hydroxylated (111) surface of MgO bearing 13.1 bridging OH groups per nm², following uptake of 8.7 HCl molecules per nm², simulation cell with a 0.92 nm² cross-section parallel to the surface by r2SCAN+rVV10 (remark: a rebuilt layer, which a real surface needn't reach) → mean Bader charge before the modification (lifted surface Mg bonded to 3 Cl of the added atoms) 1.75 e, mean Bader charge after the modification (lifted surface Mg bonded to 3 Cl of the added atoms) 1.73 e, mean length of the intact back bonds to O before the modification (lifted surface Mg bonded to 3 Cl of the added atoms) 2.015 Å, mean length of the intact back bonds to O after the modification (lifted surface Mg bonded to 3 Cl of the added atoms) 2.037 Å
the aqueous oxidation of the Ge-Si bond of GeH3-SiH3 (a cluster model of SiGe) by H2O2 with NH3, 3 further explicit waters, etchant at 1 mol/L, its parts already together, multistep oxidation by r2SCAN-D4/SMD//B3LYP-D4 (remark: this method missed its lab check) → Gibbs energy of the reactant complex relative to the separated reactants (25 °C) 28.6 kJ/mol, Gibbs energy of the first transition state relative to the separated reactants (Si-O forms, 25 °C) 54.0 kJ/mol, Gibbs energy of the intermediate relative to the separated reactants (with the bond whole, 25 °C) 47.7 kJ/mol, Gibbs energy of the second transition state relative to the separated reactants (Ge-O forms, Ge-Si breaks, O-O breaks and H transfer, 25 °C) 47.7 kJ/mol, Gibbs energy of the product complex relative to the separated reactants (25 °C) -396.9 kJ/mol
Ru(0001), with a quarter layer of O in hcp hollows (2×2), Co atom (in C12H9Co2O6; bonded to 5 C) of reacted dicobalt hexacarbonyl tert-butylacetylene (split into C12H9Co2O6 (on O and Ru) and H (on Ru)), coverage 0.57 per nm² by r2SCAN ΔSCF on r2SCAN+rVV10 geometries (remark: not checked against measurements; other products may be lower; less sure for a transition metal in a compound) → core-level Co 2p3/2 binding-energy shift (relative to Co bonded to 5 C and Co in gaseous CCTBA, after adding the adsorbate-free surface's work function) -2.49 eV, initial-state part of the Co 2p3/2 shift (relative to Co bonded to 5 C and Co in gaseous CCTBA, after adding the adsorbate-free surface's work function) -0.41 eV, final-state (screening) part of the Co 2p3/2 shift (relative to Co bonded to 5 C and Co in gaseous CCTBA, after adding the adsorbate-free surface's work function) -2.08 eV
aminated m-HfO2(001) with 3.8 bridging NH2/nm² and 3.8 bridging OH/nm², surface Hf atom (bonded to 6 O, and to O of the adsorbate; 1.6 Å below the adsorbate-free surface's top heavy atom) beside reacted atomic O (turned into H2NO (with NH2 from the slab, on Hf)), adsorbed at an areal density of 0.95/nm² by r2SCAN ΔSCF on r2SCAN+rVV10 geometries (remark: its lab check passed, but had no case like this; the surface is metastable, as it has a lower form; its calibration, in a metal, may not carry over; other products may be lower; less sure for a transition metal in a compound) → core-level Hf 4f7/2 binding energy (from the vacuum level of the adsorbate-free surface, calibrated to one measured line) 20.78 eV